Computed values

Compound; Space group; System; Functional; Remark; Formation energy [eV]
Ni2ScSi2; I4/mmm; neutral Ni-on-Si antisite (Ni_Si), 25-atom cell, chemical potentials of the pure elements; PBE; -; 1.5
TiN; P63/mmc; neutral N vacancy, 48-atom cell, N-rich; LDA; doubtful: it includes the strain energy of another functional's geometry; 3.3
MoS4Ta; P-6m2; neutral vacancy on the S sublattice (V_S) (next to 3 Ta), 24-atom cell, chemical potentials of the pure elements; PET-MAD-S 1.6 (machine-learned potential); doubtful: it includes the strain energy of another functional's geometry; 3.3
GeN8Si5; Pm; neutral vacancy on the Si sublattice (V_Si) (site 2 of 5), 28-atom cell, chemical potentials of the pure elements; PBEsol; -; 11.8
Al2SSe; P-6m2; neutral Al-on-Se antisite (Al_Se), 32-atom cell, chemical potentials of the pure elements; r2SCAN+D3(BJ); doubtful: it includes the strain energy of another functional's geometry; 4.7
Al2Cu; P-3m1; neutral Cu interstitial, under +2% of biaxial strain in the (0001) plane ({111} on the underlying cubic axes), 27-atom cell, Al-rich; PBEsol; doubtful; 1.6
wurtzite ZnS; P63mc; neutral Li interstitial, 36-atom cell, Zn-rich; PBE; -; 1.0
MgO2Zn; P3m1; neutral vacancy on the Zn sublattice (V_Zn) (site 1 of 3), 36-atom cell, chemical potentials of the pure elements; PET-OMat-S (machine-learned potential); -; 5.3
cubic perovskite barium metastannate; -; neutral Sn self-interstitial (Sn_i), 35-atom cell, chemical potentials of the pure elements; r2SCAN; doubtful: it includes the strain energy of another functional's geometry; 10.5
BaHf3O9Sr2; P4/mmm; neutral vacancy on the Hf sublattice (V_Hf) (site 1 of 2), 30-atom cell, chemical potentials of the pure elements; PBEsol; -; 17.2
Al3InO6; R3; neutral vacancy on the O sublattice (V_O) (4-fold site), 40-atom cell, chemical potentials of the pure elements; PBE; -; 4.5
Ti2GeSi3; C2; neutral Ti vacancy (next to 2 Ge and 8 Si), 36-atom cell, from the pure elements; PET-OMAD-S (machine-learned potential); -; 3.8
MgS; P63mc; neutral S vacancy (site 2 of 2), 32-atom cell, S-rich; PBEsol; -; 4.2
S4TiZr; P3m1; neutral vacancy on the Ti sublattice (V_Ti), 24-atom cell, chemical potentials of the pure elements; PBE+D3(BJ); -; 7.4
Sb2SSeTe; R3m; neutral Te-on-S antisite, 35-atom cell, from the pure elements; LDA; doubtful: it includes the strain energy of another functional's geometry; 0.2
ScGa2AlO6; R3; neutral Al vacancy, 40-atom cell, from the pure elements; PBE; -; 11.3
Al6TiW; P4/mmm; neutral C interstitial (C_i), 32-atom cell, chemical potentials of the pure elements; LDA; doubtful: it includes the strain energy of another functional's geometry; 0.8
S2Se2SnW; P3m1; neutral vacancy on the Se sublattice (V_Se) (next to 3 W), 24-atom cell, chemical potentials of the pure elements; r2SCAN+rVV10; doubtful: it includes the strain energy of another functional's geometry; 4.2
AsIn4O10P; P1; neutral vacancy on the In sublattice (V_In) (site 4 of 4), 32-atom cell, chemical potentials of the pure elements; PBEsol; doubtful: it includes the strain energy of another functional's geometry; 5.0
GaMgO4Sc; Imma; neutral vacancy on the Ga sublattice (V_Ga), 28-atom cell, chemical potentials of the pure elements; PBEsol; -; 8.9
Al7Cu; Cmmm; neutral Cu-on-Al antisite (Cu_Al) (next to 12 Al), supercell of 32 atoms, under copper-rich conditions; PET-OMat-S (machine-learned potential); -; -0.1
GeMgNSb; P3m1; neutral N self-interstitial (N_i), 36-atom cell, chemical potentials of the pure elements; PET-OMAD-S (machine-learned potential); -; 1.0
Zr2TaC2N; I4/mmm; neutral N vacancy, 30-atom cell, from the pure elements; PBEsol; -; 2.4
AlAs3Ga2; P21; neutral vacancy on the Al sublattice (V_Al), 24-atom cell, chemical potentials of the pure elements; PBEsol; -; 3.5